Relaxed structures from a DFT study of SiCl3 adsorbed on Si-terminated Mo3Si(110) precovered with 8.9 O per nm²

They can include metastable forms and reference structures, such as a clean host or a free molecule. Learned potentials proposed many of the starting structures, and made any amorphous part.

A slab (Cl3Mo48O12Si25), relaxed in rev-vdW-DF2 with the first 32 atoms held:
88
Lattice="11.9807 0 0 -3.9936 11.2955 0 0 0 22.5" pbc="T T F"
Si 5.99 0 6
Si 9.984 1.412 6
Si 1.997 2.824 6
Si 5.99 4.236 6
Si -1.997 5.648 6
Si 1.997 7.06 6
Si 5.99 8.472 6
Si -1.997 9.884 6
Mo 0.499 0.706 6.865
Mo 3.494 0.706 6.865
Mo -0.499 3.53 6.865
Mo 8.486 3.53 6.865
Mo 4.493 6.354 6.865
Mo 7.488 6.354 6.865
Mo 0.499 9.178 6.865
Mo 3.494 9.178 6.865
Mo 7.987 0.706 7.729
Mo 5.99 2.118 7.729
Mo 3.994 3.53 7.729
Mo 1.997 4.942 7.729
Mo 0 6.354 7.729
Mo -1.997 7.766 7.729
Mo 7.987 9.178 7.729
Mo 5.99 10.589 7.729
Mo 1.498 2.118 8.594
Mo 10.483 2.118 8.594
Mo 6.489 4.942 8.594
Mo 9.485 4.942 8.594
Mo 2.496 7.766 8.594
Mo 5.491 7.766 8.594
Mo -1.498 10.589 8.594
Mo 1.498 10.589 8.594
Si 0.006 8.488 9.443
Si 7.989 11.282 9.444
Si 4.008 1.414 9.46
Si 7.998 2.814 9.457
Si -0.02 4.218 9.466
Si 3.982 5.643 9.477
Si 7.979 7.059 9.452
Si 3.993 9.869 9.455
Mo 9.475 0.625 10.328
Mo 6.555 0.721 10.331
Mo 5.505 3.464 10.338
Mo 1.453 6.291 10.339
Mo -1.428 6.395 10.292
Mo -2.49 9.088 10.301
Mo 2.55 3.544 10.357
Mo 6.55 9.222 10.362
Mo 1.911 0.701 11.139
Mo 7.964 5.005 11.145
Mo -0.074 2.127 11.176
Mo 9.882 3.554 11.185
Mo 5.905 6.372 11.181
Mo 3.924 7.833 11.169
Mo 1.903 9.225 11.162
Mo -0.065 10.676 11.187
Mo 0.397 4.902 12.147
Mo 8.495 7.72 12.075
Mo 7.493 2.095 12.186
Mo 4.538 2.154 12.193
Mo 3.455 4.904 12.213
Mo 7.577 10.508 12.222
Mo 4.453 10.55 12.164
Mo -0.559 7.914 12.25
Si 10.101 1.345 12.717
Si -1.979 5.728 12.691
Si 1.99 7.017 12.7
Si 6.025 8.319 12.744
Si 2.043 11.197 12.736
Si 1.986 2.577 12.775
Si 6.226 4.334 12.803
Si -1.979 9.938 12.754
O 9.266 2.653 13.248
O 0.479 3.094 13.223
O 1.324 8.448 13.197
O 4.499 8.698 13.235
O 4.535 0.281 13.26
O 5.2 5.535 13.274
O 7.338 0.412 13.621
O 6.065 2.89 13.6
O 3.289 3.204 13.595
O 1.955 5.64 13.617
O 7.344 8.799 13.617
O 6.063 11.224 13.574
Si -1.073 7.961 14.732
Cl -1.707 10.069 15.186
Cl 9.316 6.924 15.613
Cl 0.466 7.718 16.093

A slab (Cl3Mo48O12Si25), relaxed in rev-vdW-DF2 with the first 32 atoms held:
88
Lattice="11.9807 0 0 -3.9936 11.2955 0 0 0 22.5" pbc="T T F"
Si 5.99 0 6
Si 9.984 1.412 6
Si 1.997 2.824 6
Si 5.99 4.236 6
Si -1.997 5.648 6
Si 1.997 7.06 6
Si 5.99 8.472 6
Si -1.997 9.884 6
Mo 0.499 0.706 6.865
Mo 3.494 0.706 6.865
Mo -0.499 3.53 6.865
Mo 8.486 3.53 6.865
Mo 4.493 6.354 6.865
Mo 7.488 6.354 6.865
Mo 0.499 9.178 6.865
Mo 3.494 9.178 6.865
Mo 7.987 0.706 7.729
Mo 5.99 2.118 7.729
Mo 3.994 3.53 7.729
Mo 1.997 4.942 7.729
Mo 0 6.354 7.729
Mo -1.997 7.766 7.729
Mo 7.987 9.178 7.729
Mo 5.99 10.589 7.729
Mo 1.498 2.118 8.594
Mo 10.483 2.118 8.594
Mo 6.489 4.942 8.594
Mo 9.485 4.942 8.594
Mo 2.496 7.766 8.594
Mo 5.491 7.766 8.594
Mo -1.498 10.589 8.594
Mo 1.498 10.589 8.594
Si 7.972 7.048 9.445
Si 3.992 9.89 9.445
Si 11.969 0.001 9.469
Si 4.009 1.398 9.46
Si 8.002 2.828 9.464
Si 0.001 4.242 9.482
Si 3.994 5.63 9.453
Si 0.021 8.498 9.463
Mo 6.556 0.743 10.335
Mo 2.555 3.536 10.328
Mo 5.492 3.457 10.335
Mo -1.438 6.4 10.327
Mo -2.488 9.114 10.283
Mo 6.549 9.205 10.313
Mo 9.459 0.642 10.356
Mo 1.507 6.302 10.354
Mo 1.93 0.709 11.149
Mo 3.952 7.837 11.136
Mo -0.049 2.184 11.185
Mo 9.888 3.594 11.187
Mo 7.891 5.011 11.157
Mo 5.861 6.368 11.167
Mo 1.949 9.215 11.197
Mo -0.065 10.667 11.204
Mo 8.366 7.779 12.049
Mo -0.466 7.856 12.114
Mo 7.524 10.541 12.104
Mo 4.512 2.128 12.194
Mo 7.506 2.168 12.175
Mo 3.453 4.911 12.155
Mo 0.529 5.01 12.17
Mo 4.586 10.544 12.193
Si 10.143 1.43 12.733
Si 6.098 4.243 12.745
Si -1.972 5.667 12.707
Si -2.078 9.814 12.722
Si 2.097 11.218 12.714
Si 1.979 2.584 12.802
Si 5.955 8.412 12.801
Si 2.481 7.287 13.055
O 5.2 5.524 13.24
O 8.484 6.031 13.229
O 1.244 8.385 13.193
O 4.582 0.263 13.26
O 9.265 2.72 13.253
O 0.512 3.156 13.273
O 2.051 5.752 13.536
O 10.133 0.018 13.595
O 7.412 0.413 13.584
O 6.039 2.844 13.629
O 3.283 3.233 13.59
O -0.669 6.197 13.581
Si 5.552 8.014 15.096
Cl 3.399 7.766 15.319
Cl 6.409 6.391 16.008
Cl 5.936 9.628 16.299

A slab (Cl3Mo48O12Si25), relaxed in rev-vdW-DF2 with the first 32 atoms held:
88
Lattice="11.9807 0 0 -3.9936 11.2955 0 0 0 22.5" pbc="T T F"
Si 5.99 0 6
Si 9.984 1.412 6
Si 1.997 2.824 6
Si 5.99 4.236 6
Si -1.997 5.648 6
Si 1.997 7.06 6
Si 5.99 8.472 6
Si -1.997 9.884 6
Mo 0.499 0.706 6.865
Mo 3.494 0.706 6.865
Mo -0.499 3.53 6.865
Mo 8.486 3.53 6.865
Mo 4.493 6.354 6.865
Mo 7.488 6.354 6.865
Mo 0.499 9.178 6.865
Mo 3.494 9.178 6.865
Mo 7.987 0.706 7.729
Mo 5.99 2.118 7.729
Mo 3.994 3.53 7.729
Mo 1.997 4.942 7.729
Mo 0 6.354 7.729
Mo -1.997 7.766 7.729
Mo 7.987 9.178 7.729
Mo 5.99 10.589 7.729
Mo 1.498 2.118 8.594
Mo 10.483 2.118 8.594
Mo 6.489 4.942 8.594
Mo 9.485 4.942 8.594
Mo 2.496 7.766 8.594
Mo 5.491 7.766 8.594
Mo -1.498 10.589 8.594
Mo 1.498 10.589 8.594
Si 3.998 5.631 9.433
Si 7.968 7.066 9.447
Si 3.996 9.874 9.444
Si 0.001 0.017 9.462
Si 3.995 1.398 9.459
Si 8 2.836 9.457
Si -0.001 4.237 9.456
Si -0.016 8.481 9.465
Mo 9.479 0.616 10.312
Mo 6.573 0.725 10.3
Mo 2.571 3.546 10.335
Mo 5.483 3.46 10.325
Mo -1.43 6.381 10.344
Mo 6.547 9.235 10.32
Mo 1.509 6.271 10.352
Mo -2.526 9.123 10.351
Mo 7.922 5.026 11.149
Mo 3.954 7.781 11.111
Mo 1.917 9.146 11.143
Mo 1.945 0.747 11.17
Mo -0.038 2.215 11.165
Mo 9.91 3.534 11.196
Mo 5.883 6.362 11.168
Mo 0.018 10.687 11.219
Mo 7.534 2.208 12.05
Mo 8.388 7.72 12.147
Mo 4.532 2.092 12.186
Mo 3.506 4.913 12.19
Mo 0.548 4.959 12.207
Mo -0.5 7.761 12.211
Mo 4.473 10.428 12.218
Mo 7.512 10.723 12.252
Si 9.936 1.228 12.711
Si 2.051 2.703 12.733
Si 6.121 4.196 12.746
Si -1.958 5.548 12.715
Si 6.027 8.498 12.693
Si -1.942 9.841 12.704
Si 2.269 11.21 12.74
Si 2.271 7.164 12.832
O 4.697 0.222 13.219
O 9.3 2.71 13.17
O 0.538 3.076 13.244
O 8.495 5.893 13.229
O -2.621 11.262 13.206
O 5.276 5.499 13.26
O 1.246 8.381 13.258
O 6.075 2.772 13.602
O 3.35 3.212 13.618
O 2.083 5.706 13.602
O -0.655 6.07 13.601
O -2.034 8.478 13.632
Si 4.913 10.367 14.665
Cl 7.129 10.463 14.932
Cl 4.412 8.661 15.761
Cl 8.346 0.661 15.887

A slab (Cl3Mo48O12Si25), relaxed in rev-vdW-DF2 with the first 32 atoms held:
88
Lattice="11.9807 0 0 -3.9936 11.2955 0 0 0 22.5" pbc="T T F"
Si 5.99 0 6
Si 9.984 1.412 6
Si 1.997 2.824 6
Si 5.99 4.236 6
Si -1.997 5.648 6
Si 1.997 7.06 6
Si 5.99 8.472 6
Si -1.997 9.884 6
Mo 0.499 0.706 6.865
Mo 3.494 0.706 6.865
Mo -0.499 3.53 6.865
Mo 8.486 3.53 6.865
Mo 4.493 6.354 6.865
Mo 7.488 6.354 6.865
Mo 0.499 9.178 6.865
Mo 3.494 9.178 6.865
Mo 7.987 0.706 7.729
Mo 5.99 2.118 7.729
Mo 3.994 3.53 7.729
Mo 1.997 4.942 7.729
Mo 0 6.354 7.729
Mo -1.997 7.766 7.729
Mo 7.987 9.178 7.729
Mo 5.99 10.589 7.729
Mo 1.498 2.118 8.594
Mo 10.483 2.118 8.594
Mo 6.489 4.942 8.594
Mo 9.485 4.942 8.594
Mo 2.496 7.766 8.594
Mo 5.491 7.766 8.594
Mo -1.498 10.589 8.594
Mo 1.498 10.589 8.594
Si 4.005 1.41 9.448
Si 7.98 11.286 9.438
Si 8.008 2.828 9.479
Si -0.006 4.227 9.485
Si 3.99 5.634 9.456
Si 7.982 7.065 9.468
Si 0.025 8.485 9.465
Si 3.992 9.898 9.459
Mo 6.549 0.754 10.338
Mo 2.553 3.542 10.302
Mo 5.483 3.468 10.332
Mo -1.448 6.389 10.32
Mo -2.486 9.127 10.325
Mo 6.543 9.215 10.304
Mo 9.476 0.638 10.365
Mo 1.492 6.271 10.371
Mo 1.905 0.706 11.122
Mo 3.915 7.823 11.128
Mo -0.052 2.131 11.175
Mo 9.917 3.582 11.223
Mo 7.91 5.013 11.171
Mo 5.863 6.377 11.168
Mo 1.934 9.268 11.179
Mo -0.073 10.707 11.177
Mo 8.369 7.789 12.077
Mo -0.527 7.883 12.098
Mo 4.414 2.152 12.177
Mo 7.496 2.17 12.185
Mo 3.462 4.901 12.186
Mo 0.568 4.967 12.23
Mo 7.536 10.479 12.165
Mo 4.536 10.575 12.195
Si 1.842 2.748 12.726
Si 6.083 4.239 12.738
Si -1.966 5.661 12.713
Si 5.804 8.445 12.715
Si 2.054 11.239 12.726
Si 10.208 1.451 12.798
Si 2.192 7.16 12.776
Si -1.968 9.925 12.823
O 4.527 0.306 13.235
O 8.484 5.979 13.231
O 1.185 8.402 13.197
O 9.23 2.693 13.273
O 5.215 5.522 13.271
O 10.118 0.002 13.594
O 7.374 0.436 13.589
O 5.991 2.83 13.602
O 3.224 3.202 13.577
O 2.074 5.737 13.621
O -0.654 6.185 13.575
O 7.215 8.779 13.563
Si -1.726 10.301 15.157
Cl 1.688 0.959 15.571
Cl 0.147 10.007 15.944
Cl -2.99 9.043 16.172

A slab (Cl3Mo48O12Si25), relaxed in rev-vdW-DF2 with the first 32 atoms held:
88
Lattice="11.9807 0 0 -3.9936 11.2955 0 0 0 22.5" pbc="T T F"
Si 5.99 0 6
Si 9.984 1.412 6
Si 1.997 2.824 6
Si 5.99 4.236 6
Si -1.997 5.648 6
Si 1.997 7.06 6
Si 5.99 8.472 6
Si -1.997 9.884 6
Mo 0.499 0.706 6.865
Mo 3.494 0.706 6.865
Mo -0.499 3.53 6.865
Mo 8.486 3.53 6.865
Mo 4.493 6.354 6.865
Mo 7.488 6.354 6.865
Mo 0.499 9.178 6.865
Mo 3.494 9.178 6.865
Mo 7.987 0.706 7.729
Mo 5.99 2.118 7.729
Mo 3.994 3.53 7.729
Mo 1.997 4.942 7.729
Mo 0 6.354 7.729
Mo -1.997 7.766 7.729
Mo 7.987 9.178 7.729
Mo 5.99 10.589 7.729
Mo 1.498 2.118 8.594
Mo 10.483 2.118 8.594
Mo 6.489 4.942 8.594
Mo 9.485 4.942 8.594
Mo 2.496 7.766 8.594
Mo 5.491 7.766 8.594
Mo -1.498 10.589 8.594
Mo 1.498 10.589 8.594
Si 4.015 5.63 9.444
Si -0.007 8.459 9.441
Si 4.017 9.896 9.447
Si -0.008 0.021 9.495
Si 3.996 1.404 9.465
Si 7.991 2.851 9.469
Si -0.002 4.234 9.464
Si 7.985 7.06 9.458
Mo 6.576 0.727 10.277
Mo 2.574 3.565 10.331
Mo 1.508 6.273 10.303
Mo -2.514 9.123 10.325
Mo 6.534 9.215 10.322
Mo 9.455 0.652 10.354
Mo 5.468 3.454 10.38
Mo -1.421 6.392 10.357
Mo 3.896 7.816 11.117
Mo 1.935 9.182 11.103
Mo 1.951 0.732 11.201
Mo -0.032 2.226 11.177
Mo 9.911 3.602 11.173
Mo 7.903 5.063 11.168
Mo 5.865 6.422 11.18
Mo -0.006 10.62 11.162
Mo 7.5 2.222 12.049
Mo 3.459 5.064 12.148
Mo 8.386 7.784 12.137
Mo 0.534 4.965 12.165
Mo -0.425 7.723 12.188
Mo 4.378 10.428 12.238
Mo 7.459 10.586 12.201
Mo 4.611 2.073 12.257
Si 10.002 1.408 12.685
Si 2.091 2.723 12.721
Si 10.001 5.555 12.74
Si 5.85 8.475 12.73
Si 2.03 11.284 12.661
Si 6.093 4.279 12.767
Si -1.795 9.918 12.757
Si 2.018 7.289 12.854
O 9.215 2.758 13.214
O 0.576 3.1 13.241
O 8.482 5.953 13.239
O 5.215 5.569 13.27
O -2.766 11.156 13.251
O 2.043 5.738 13.541
O -1.939 8.469 13.54
O 6.115 2.873 13.641
O 3.391 3.259 13.584
O -0.665 6.048 13.613
O 7.279 8.859 13.553
O 10.063 0.09 13.662
Si 3.914 9.923 14.723
Cl 2.393 8.304 15.033
Cl 7.051 0.162 15.845
Cl 5.356 9.147 15.999

A slab (Mo48O12Si24), relaxed in rev-vdW-DF2 with the first 32 atoms held:
84
Lattice="11.9807 0 0 -3.9936 11.2955 0 0 0 22.5" pbc="T T F"
Si 5.99 0 6
Si 9.984 1.412 6
Si 1.997 2.824 6
Si 5.99 4.236 6
Si -1.997 5.648 6
Si 1.997 7.06 6
Si 5.99 8.472 6
Si -1.997 9.884 6
Mo 0.499 0.706 6.865
Mo 3.494 0.706 6.865
Mo -0.499 3.53 6.865
Mo 8.486 3.53 6.865
Mo 4.493 6.354 6.865
Mo 7.488 6.354 6.865
Mo 0.499 9.178 6.865
Mo 3.494 9.178 6.865
Mo 7.987 0.706 7.729
Mo 5.99 2.118 7.729
Mo 3.994 3.53 7.729
Mo 1.997 4.942 7.729
Mo 0 6.354 7.729
Mo -1.997 7.766 7.729
Mo 7.987 9.178 7.729
Mo 5.99 10.589 7.729
Mo 1.498 2.118 8.594
Mo 10.483 2.118 8.594
Mo 6.489 4.942 8.594
Mo 9.485 4.942 8.594
Mo 2.496 7.766 8.594
Mo 5.491 7.766 8.594
Mo -1.498 10.589 8.594
Mo 1.498 10.589 8.594
Si 4.002 1.409 9.448
Si 7.982 11.281 9.437
Si 8.007 2.83 9.479
Si -0.01 4.233 9.486
Si 3.993 5.634 9.458
Si 7.972 7.052 9.453
Si 0.016 8.487 9.463
Si 3.996 9.895 9.457
Mo 6.552 0.751 10.336
Mo 2.555 3.547 10.297
Mo 5.481 3.465 10.333
Mo -1.452 6.408 10.329
Mo -2.503 9.109 10.295
Mo 6.554 9.21 10.32
Mo 9.483 0.633 10.37
Mo 1.489 6.276 10.376
Mo 1.898 0.697 11.127
Mo 3.922 7.821 11.13
Mo -0.054 2.129 11.181
Mo 9.919 3.583 11.221
Mo 7.913 5.015 11.175
Mo 5.87 6.381 11.175
Mo 1.935 9.261 11.178
Mo -0.068 10.693 11.165
Mo 8.345 7.778 12.092
Mo -0.516 7.903 12.131
Mo 4.414 2.139 12.18
Mo 7.496 2.169 12.182
Mo 3.463 4.897 12.192
Mo 0.568 4.974 12.234
Mo 7.533 10.479 12.205
Mo 4.539 10.573 12.204
Si 1.845 2.772 12.699
Si 6.078 4.234 12.733
Si -1.961 5.667 12.708
Si 5.801 8.444 12.732
Si -2.003 9.871 12.706
Si 2.048 11.243 12.72
Si 10.194 1.449 12.793
Si 2.202 7.165 12.783
O 8.488 5.973 13.239
O 1.208 8.413 13.22
O 4.529 0.291 13.253
O 9.226 2.697 13.273
O 5.214 5.516 13.275
O 10.104 0.009 13.61
O 7.37 0.431 13.585
O 5.993 2.826 13.601
O 3.215 3.181 13.586
O 2.077 5.742 13.625
O -0.654 6.186 13.584
O 7.211 8.766 13.595
